First-principles data

* Al(111) (clean surface), ordered monolayer of the phosphonic acid C2H7O3P (R-PO(OH)2 → RPO3H* + ½ H2, R = ethyl), molecular coverage 3.63 nm⁻², 1 per periodic cell: rev-vdW-DF2 (remark: this kind of calculation missed its lab check) monolayer thickness d between the uppermost atoms of the uncoated substrate and of the molecules, neglecting H 4.4 angstrom
* clean β-Ga₂O₃ (010) surface, ordered monolayer of the phosphonic acid C12H27O3P (R-PO(OH)2 → RPO3H* + H*, R = dodecyl, H* on a surface anion), molecular coverage 4.37 nm⁻², 3 per periodic cell: rev-vdW-DF2 (remark: this kind of calculation missed its lab check; protons moved, so the layer isn't quite the equation's product) monolayer thickness d between the uppermost atoms of the uncoated substrate and of the molecules, neglecting H 14.9 angstrom
* 4H-SiC(0001) slab whose top Si atoms each carry one OH, ordered monolayer of the silanetriol C7H10O3Si (O-H* + R-Si(OH)3 → O-Si(OH)2R* + H2O, R = benzyl), molecular coverage 4.07 nm⁻², 2 per periodic cell: rev-vdW-DF2 (remark: this kind of calculation missed its lab check; on the hexagonally stacked one of this polytype's two terraces; the silanes aren't cross-linked) monolayer thickness d between the uppermost atoms of the uncoated substrate and of the molecules, neglecting H 6.9 angstrom
* clean rutile TiO₂ (110) surface, ordered monolayer of the phosphonic acid C11H26NO3P (R-PO(OH)2 → RPO3H* + H*, R = 11-aminoundecyl, H* on a surface anion), molecular coverage 5.23 nm⁻², 2 per periodic cell: rev-vdW-DF2 (remark: this kind of calculation missed its lab check; sensitive to the slab's thickness; not every molecule is bonded to the surface; protons moved, so the layer isn't quite the equation's product) monolayer thickness d between the uppermost atoms of the uncoated substrate and of the molecules, neglecting H 16.5 angstrom
* clean rutile SnO₂ (110) surface, ordered monolayer of the carboxylic acid C13H10O2 (R-COOH → RCOO* + H*, R = biphenyl-4-yl, H* on a surface anion), molecular coverage 4.66 nm⁻², 2 per periodic cell: rev-vdW-DF2 (remark: this kind of calculation missed its lab check; sensitive to the slab's thickness; not every molecule is bonded to the surface; protons moved, so the layer isn't quite the equation's product) monolayer thickness d between the uppermost atoms of the uncoated substrate and of the molecules, neglecting H 10.7 angstrom
* bare Rh(111), ordered monolayer of the phosphonic acid C18H39O3P (R-PO(OH)2 → RPO3H* + ½ H2, R = octadecyl), 4.6 molecules per nm², 2 per cell: rev-vdW-DF2 (remark: this kind of calculation missed its lab check) monolayer thickness d between the uppermost atoms of the uncoated substrate and of the molecules, neglecting H 22.1 angstrom
* Ag(111) (clean surface), ordered monolayer of the alcohol C4H10O (R-OH → RO* + ½ H2, R = butyl), molecular coverage 3.97 nm⁻², 2 per periodic cell: rev-vdW-DF2 (remark: this kind of calculation missed its lab check) monolayer thickness d between the uppermost atoms of the uncoated substrate and of the molecules, neglecting H 5.3 angstrom
* bare Ta(110), ordered monolayer of C6H6O (R-OH → RO* + ½ H2, R = phenyl), 3.72 molecules per nm², 2 per cell: rev-vdW-DF2 (remark: this kind of calculation missed its lab check; a ring has leant over, and binds through its carbons) monolayer thickness d between the uppermost atoms of the uncoated substrate and of the molecules, neglecting H 4.0 angstrom
* bare CoSi2(111), ending in a Si-Co-Si trilayer, ordered monolayer of the carboxylic acid C19H38O2 (R-COOH → RCOO* + ½ H2, R = octadecyl), molecular coverage 5.47 nm⁻², 2 per periodic cell: rev-vdW-DF2 (remark: this kind of calculation missed its lab check) monolayer thickness d between the uppermost atoms of the uncoated substrate and of the molecules, neglecting H 20.7 angstrom